Computed values

a 3C-SiC(110) slab (7.7 Å film, hydrogen-capped) was studied in r²SCAN, where its electron affinity equals 2.82 eV.